We ran TASK on a regular Hf atom (as a self-trapping site) near the interface of amorphous HfO2 on amorphous In3GaZn2O8 (distance to interface 1 = 2.4 Å, in a-HfO₂, O coordination number 6) (remark: one site in one model; shallow levels aren't counted) and found that its charge state stable throughout the band gap of amorphous In₃GaZn₂O₈ is 0.00 e.